Relaxed structures from a DFT study of CH4 adsorbed on bare tetragonal SrTiO3(001), TiO2-ended

They can include metastable forms and reference structures, such as a clean host or a free molecule. Learned potentials proposed many of the starting structures, and made any amorphous part.

A slab (CH4O64Sr16Ti24), relaxed in r2SCAN+rVV10 with the first 40 atoms held:
109
Lattice="11.0046 0 0 0 11.0046 0 0 0 25" pbc="T T F"
O 1.368 1.44 5.019
O 4.113 1.425 5.011
O 6.871 1.44 5.019
O 9.615 1.425 5.011
O 1.376 4.192 5.007
O 4.133 4.176 5
O 6.878 4.192 5.007
O 9.636 4.176 5
O 1.368 6.943 5.019
O 4.113 6.928 5.011
O 6.871 6.943 5.019
O 9.615 6.928 5.011
O 1.376 9.694 5.007
O 4.133 9.679 5
O 6.878 9.694 5.007
O 9.636 9.679 5
Ti 2.747 2.672 5.094
Ti 8.249 2.672 5.094
Ti 5.495 5.42 5.092
Ti 10.997 5.42 5.092
Ti 2.747 8.175 5.094
Ti 8.249 8.175 5.094
Ti 5.495 10.922 5.092
Ti 10.997 10.922 5.092
Sr -0.001 2.709 6.84
Sr 5.502 2.709 6.84
Sr 2.739 5.46 6.839
Sr 8.241 5.46 6.839
Sr -0.001 8.211 6.84
Sr 5.502 8.211 6.84
Sr 2.739 10.963 6.839
Sr 8.241 10.963 6.839
O 5.492 0.015 6.94
O 10.994 0.015 6.94
O 2.755 2.787 6.94
O 8.258 2.787 6.94
O 5.492 5.518 6.94
O 10.994 5.518 6.94
O 2.755 8.29 6.94
O 8.258 8.29 6.94
O 1.496 1.287 8.884
O 7.001 1.288 8.88
O 4.25 1.53 8.894
O 9.751 1.533 8.893
Ti 2.746 2.67 8.907
Ti 8.248 2.669 8.894
O 1.252 4.041 8.9
O 6.756 4.04 8.898
O 4.004 4.284 8.912
O 9.505 4.284 8.909
Ti 5.479 5.423 8.894
Ti 10.979 5.424 8.893
O 1.498 6.791 8.882
O 7.001 6.791 8.877
O 4.248 7.035 8.891
O 9.752 7.035 8.891
Ti 2.746 8.171 8.893
Ti 8.248 8.174 8.893
O 1.252 9.542 8.897
O 6.755 9.541 8.894
O 4.003 9.785 8.911
O 9.505 9.786 8.909
Ti 5.477 10.926 8.893
Ti 10.981 10.926 8.893
O 5.526 0.015 10.848
O 5.524 5.534 10.847
O 8.257 8.255 10.85
O 0.012 0.018 10.851
O 2.756 2.752 10.855
O 8.258 2.752 10.851
O 0.011 5.529 10.85
Sr 8.22 5.479 10.948
Sr 5.476 8.235 10.947
Sr 10.979 8.234 10.947
O 2.754 8.255 10.852
Sr 8.22 10.982 10.948
Sr 5.47 2.732 10.952
Sr 10.983 2.731 10.952
Sr 2.719 5.474 10.952
Sr 2.719 10.986 10.953
Ti 2.666 2.741 12.726
Ti 8.175 2.741 12.697
Ti 5.426 5.497 12.691
Ti 10.922 5.5 12.694
Ti 2.674 8.243 12.697
Ti 8.173 8.243 12.696
Ti 5.426 10.996 12.693
Ti 10.922 10.992 12.694
O 1.417 1.385 12.783
O 4.172 1.359 12.77
O 6.922 1.386 12.793
O 9.671 1.364 12.789
O 1.431 4.132 12.774
O 4.191 4.127 12.753
O 6.936 4.133 12.783
O 9.69 4.122 12.774
O 1.42 6.887 12.793
O 4.169 6.869 12.789
O 6.923 6.889 12.79
O 9.67 6.869 12.787
O 1.434 9.635 12.786
O 4.188 9.623 12.773
O 6.938 9.634 12.782
O 9.689 9.621 12.772
H 2.619 1.864 15.031
H 2.747 3.679 15.014
C 2.994 2.755 15.544
H 4.072 2.679 15.654
H 2.509 2.797 16.517

A slab (CH4O64Sr16Ti24), relaxed in r2SCAN+rVV10 with the first 40 atoms held:
109
Lattice="11.0046 0 0 0 11.0046 0 0 0 25" pbc="T T F"
O 1.368 1.44 5.019
O 4.113 1.425 5.011
O 6.871 1.44 5.019
O 9.615 1.425 5.011
O 1.376 4.192 5.007
O 4.133 4.176 5
O 6.878 4.192 5.007
O 9.636 4.176 5
O 1.368 6.943 5.019
O 4.113 6.928 5.011
O 6.871 6.943 5.019
O 9.615 6.928 5.011
O 1.376 9.694 5.007
O 4.133 9.679 5
O 6.878 9.694 5.007
O 9.636 9.679 5
Ti 2.747 2.672 5.094
Ti 8.249 2.672 5.094
Ti 5.495 5.42 5.092
Ti 10.997 5.42 5.092
Ti 2.747 8.175 5.094
Ti 8.249 8.175 5.094
Ti 5.495 10.922 5.092
Ti 10.997 10.922 5.092
Sr -0.001 2.709 6.84
Sr 5.502 2.709 6.84
Sr 2.739 5.46 6.839
Sr 8.241 5.46 6.839
Sr -0.001 8.211 6.84
Sr 5.502 8.211 6.84
Sr 2.739 10.963 6.839
Sr 8.241 10.963 6.839
O 5.492 0.015 6.94
O 10.994 0.015 6.94
O 2.755 2.787 6.94
O 8.258 2.787 6.94
O 5.492 5.518 6.94
O 10.994 5.518 6.94
O 2.755 8.29 6.94
O 8.258 8.29 6.94
O 1.497 1.289 8.886
O 7.001 1.288 8.881
O 4.25 1.53 8.894
O 9.751 1.532 8.892
Ti 2.747 2.671 8.907
Ti 8.249 2.67 8.894
O 1.252 4.042 8.903
O 6.755 4.04 8.899
O 4.003 4.284 8.906
O 9.504 4.284 8.908
Ti 5.478 5.423 8.893
Ti 10.979 5.424 8.893
O 1.497 6.792 8.881
O 6.999 6.79 8.882
O 4.248 7.035 8.892
O 9.75 7.036 8.888
Ti 2.746 8.173 8.893
Ti 8.247 8.174 8.892
O 1.252 9.543 8.896
O 6.756 9.541 8.89
O 4.003 9.785 8.91
O 9.506 9.786 8.911
Ti 5.478 10.925 8.893
Ti 10.982 10.927 8.893
O 5.53 0.011 10.846
O 0.006 5.534 10.848
O 5.515 5.524 10.85
O 8.257 8.256 10.85
O 0.014 0.021 10.852
O 2.764 2.755 10.855
O 8.261 2.753 10.852
Sr 2.718 5.476 10.949
Sr 8.218 5.478 10.947
Sr 5.476 8.232 10.946
Sr 10.979 8.236 10.944
O 2.753 8.256 10.851
Sr 8.223 10.982 10.948
Sr 5.471 2.73 10.954
Sr 10.984 2.732 10.954
Sr 2.721 10.989 10.957
Ti 2.666 2.744 12.726
Ti 8.175 2.741 12.697
Ti 5.423 5.495 12.695
Ti 10.921 5.503 12.691
Ti 2.673 8.243 12.696
Ti 8.173 8.241 12.695
Ti 5.43 10.991 12.69
Ti 10.923 10.993 12.696
O 1.421 1.389 12.784
O 4.177 1.356 12.764
O 6.925 1.385 12.791
O 9.675 1.366 12.792
O 1.427 4.136 12.76
O 4.189 4.125 12.774
O 6.936 4.132 12.781
O 9.689 4.125 12.776
O 1.418 6.889 12.792
O 4.167 6.868 12.787
O 6.921 6.889 12.787
O 9.668 6.872 12.788
O 1.435 9.637 12.786
O 4.189 9.62 12.771
O 6.94 9.634 12.785
O 9.69 9.624 12.77
H 3.482 2.142 14.938
H 2.14 3.383 15.005
C 2.799 2.717 15.57
H 2.182 2.019 16.13
H 3.398 3.33 16.24

A slab (CH4O64Sr16Ti24), relaxed in r2SCAN+rVV10 with the first 40 atoms held:
109
Lattice="11.0046 0 0 0 11.0046 0 0 0 25" pbc="T T F"
O 1.368 1.44 5.019
O 4.113 1.425 5.011
O 6.871 1.44 5.019
O 9.615 1.425 5.011
O 1.376 4.192 5.007
O 4.133 4.176 5
O 6.878 4.192 5.007
O 9.636 4.176 5
O 1.368 6.943 5.019
O 4.113 6.928 5.011
O 6.871 6.943 5.019
O 9.615 6.928 5.011
O 1.376 9.694 5.007
O 4.133 9.679 5
O 6.878 9.694 5.007
O 9.636 9.679 5
Ti 2.747 2.672 5.094
Ti 8.249 2.672 5.094
Ti 5.495 5.42 5.092
Ti 10.997 5.42 5.092
Ti 2.747 8.175 5.094
Ti 8.249 8.175 5.094
Ti 5.495 10.922 5.092
Ti 10.997 10.922 5.092
Sr -0.001 2.709 6.84
Sr 5.502 2.709 6.84
Sr 2.739 5.46 6.839
Sr 8.241 5.46 6.839
Sr -0.001 8.211 6.84
Sr 5.502 8.211 6.84
Sr 2.739 10.963 6.839
Sr 8.241 10.963 6.839
O 5.492 0.015 6.94
O 10.994 0.015 6.94
O 2.755 2.787 6.94
O 8.258 2.787 6.94
O 5.492 5.518 6.94
O 10.994 5.518 6.94
O 2.755 8.29 6.94
O 8.258 8.29 6.94
O 1.496 1.288 8.884
O 7.001 1.288 8.881
O 4.25 1.531 8.891
O 9.751 1.533 8.892
Ti 2.747 2.67 8.907
Ti 8.249 2.67 8.894
O 1.253 4.042 8.902
O 6.756 4.04 8.899
O 4.004 4.284 8.911
O 9.505 4.284 8.908
Ti 5.479 5.423 8.893
Ti 10.98 5.424 8.893
O 1.496 6.792 8.881
O 7 6.791 8.877
O 4.248 7.035 8.89
O 9.751 7.035 8.89
Ti 2.746 8.172 8.893
Ti 8.248 8.174 8.893
O 1.252 9.542 8.898
O 6.755 9.542 8.895
O 4.003 9.785 8.911
O 9.505 9.786 8.908
Ti 5.477 10.926 8.894
Ti 10.981 10.926 8.893
O 5.522 0.019 10.849
O 0.009 5.53 10.85
O 5.524 5.535 10.847
O 8.257 8.255 10.85
O 0.01 0.019 10.851
O 2.76 2.748 10.855
O 8.261 2.753 10.852
Sr 8.22 5.479 10.948
Sr 5.476 8.235 10.947
Sr 10.979 8.234 10.946
O 2.754 8.254 10.851
Sr 8.22 10.982 10.948
Sr 5.471 2.731 10.953
Sr 10.983 2.731 10.952
Sr 2.719 5.473 10.951
Sr 2.719 10.987 10.955
Ti 2.665 2.741 12.725
Ti 8.176 2.741 12.697
Ti 5.426 5.498 12.691
Ti 10.923 5.5 12.694
Ti 2.674 8.242 12.696
Ti 8.173 8.243 12.696
Ti 5.426 10.995 12.694
Ti 10.923 10.991 12.694
O 1.417 1.385 12.781
O 4.174 1.362 12.78
O 6.923 1.387 12.792
O 9.673 1.365 12.792
O 1.431 4.132 12.767
O 4.191 4.129 12.752
O 6.936 4.133 12.782
O 9.69 4.123 12.777
O 1.419 6.887 12.793
O 4.169 6.87 12.788
O 6.923 6.89 12.79
O 9.67 6.87 12.787
O 1.433 9.635 12.784
O 4.186 9.623 12.77
O 6.937 9.635 12.782
O 9.688 9.622 12.772
H 3.698 2.753 14.96
H 1.889 2.57 15.066
C 2.8 2.914 15.563
H 2.706 3.973 15.79
H 2.913 2.332 16.476

A slab (CH4O64Sr16Ti24), relaxed in r2SCAN+rVV10 with the first 40 atoms held:
109
Lattice="11.0046 0 0 0 11.0046 0 0 0 25" pbc="T T F"
O 1.368 1.44 5.019
O 4.113 1.425 5.011
O 6.871 1.44 5.019
O 9.615 1.425 5.011
O 1.376 4.192 5.007
O 4.133 4.176 5
O 6.878 4.192 5.007
O 9.636 4.176 5
O 1.368 6.943 5.019
O 4.113 6.928 5.011
O 6.871 6.943 5.019
O 9.615 6.928 5.011
O 1.376 9.694 5.007
O 4.133 9.679 5
O 6.878 9.694 5.007
O 9.636 9.679 5
Ti 2.747 2.672 5.094
Ti 8.249 2.672 5.094
Ti 5.495 5.42 5.092
Ti 10.997 5.42 5.092
Ti 2.747 8.175 5.094
Ti 8.249 8.175 5.094
Ti 5.495 10.922 5.092
Ti 10.997 10.922 5.092
Sr -0.001 2.709 6.84
Sr 5.502 2.709 6.84
Sr 2.739 5.46 6.839
Sr 8.241 5.46 6.839
Sr -0.001 8.211 6.84
Sr 5.502 8.211 6.84
Sr 2.739 10.963 6.839
Sr 8.241 10.963 6.839
O 5.492 0.015 6.94
O 10.994 0.015 6.94
O 2.755 2.787 6.94
O 8.258 2.787 6.94
O 5.492 5.518 6.94
O 10.994 5.518 6.94
O 2.755 8.29 6.94
O 8.258 8.29 6.94
O 1.496 1.288 8.883
O 7.001 1.288 8.881
O 4.25 1.53 8.892
O 9.751 1.533 8.892
Ti 2.746 2.67 8.907
Ti 8.248 2.67 8.894
O 1.252 4.042 8.902
O 6.756 4.04 8.899
O 4.004 4.284 8.911
O 9.505 4.284 8.908
Ti 5.478 5.423 8.894
Ti 10.979 5.424 8.893
O 1.497 6.791 8.881
O 7 6.791 8.878
O 4.248 7.035 8.89
O 9.751 7.035 8.89
Ti 2.746 8.172 8.894
Ti 8.247 8.174 8.893
O 1.253 9.543 8.898
O 6.756 9.542 8.895
O 4.003 9.785 8.911
O 9.505 9.786 8.909
Ti 5.477 10.926 8.894
Ti 10.981 10.927 8.893
O 5.524 0.018 10.848
O 0.009 5.53 10.85
O 5.523 5.534 10.847
O 8.257 8.255 10.85
O 0.012 0.021 10.851
O 2.76 2.748 10.855
O 8.262 2.752 10.852
Sr 8.22 5.479 10.948
Sr 5.476 8.234 10.947
Sr 10.979 8.235 10.945
O 2.754 8.253 10.851
Sr 8.221 10.982 10.949
Sr 5.471 2.731 10.954
Sr 10.982 2.732 10.951
Sr 2.719 5.474 10.952
Sr 2.719 10.987 10.954
Ti 2.664 2.741 12.726
Ti 8.176 2.742 12.697
Ti 5.425 5.497 12.693
Ti 10.922 5.501 12.694
Ti 2.673 8.243 12.696
Ti 8.174 8.243 12.696
Ti 5.427 10.994 12.693
Ti 10.923 10.992 12.695
O 1.419 1.385 12.784
O 4.175 1.36 12.777
O 6.924 1.386 12.792
O 9.674 1.365 12.792
O 1.43 4.131 12.768
O 4.191 4.128 12.755
O 6.937 4.132 12.782
O 9.69 4.123 12.777
O 1.419 6.886 12.792
O 4.169 6.869 12.79
O 6.923 6.889 12.79
O 9.67 6.871 12.787
O 1.433 9.634 12.784
O 4.187 9.623 12.771
O 6.938 9.634 12.782
O 9.688 9.623 12.771
H 3.677 2.579 14.955
H 1.864 2.717 15.063
C 2.821 2.886 15.563
H 2.915 3.94 15.809
H 2.83 2.276 16.464
